First-principles data

formula, system, theory, remark, lower bound on the base-10 logarithm of the uptake rate on Cu(111) relative to SiOCH at 150 °C, "upper bound of log_10(r_Cu(111)/r_SiOCH), r = uptake rate, at 150 °C"
"Cu(111) (bare) versus SiOCH, represented by methylated amorphous SiO2 with 2.8 Si–CH3 and 1.4 OH per nm²", "initial uptake of (2,4-dimethylpentadienyl)(ethylcyclopentadienyl)ruthenium after the inhibitor bis(dimethylamino)dimethylsilane (100 Pa; a layer with a one-molecule gap in each cell wherever it stays, which leaves SiOCH with none), precursor at 10 Pa", transition-state theory on optB88-vdW//r2SCAN+rVV10 (no better than guessing on published processes), "r2SCAN+rVV10 missed its lab check on sticking probabilities; first steps on ideal surfaces, not a film's selectivity; one patch of a glass that a learned potential made; the limits are for a further step that takes 1 s or no time; the slab may have a lower form; this approach missed its lab check on selectivity; uptake on Cu(111) may be too high; uptake on SiOCH may be too low", 1.7, 3.2